First-principles data

HSE06 gives F on O's site in amorphous InGaZnO4 (at an O site originally bonded to Ga at 1.89 Å, Zn at 2.07 Å, In at 2.13 Å, Zn at 2.15 Å) (remark: a learned potential made the glass; not checked against measurements; one site in one model) a reaction energy for filling the oxygen vacancy with ½F₂ (charge state 0 → +1, Fermi level at the CBM, negative if favorable) of -4.33 eV and a reaction energy for filling the oxygen vacancy with ½F₂ (charge state +2 → +1, Fermi level at the CBM, negative if favorable) of -3.90 eV.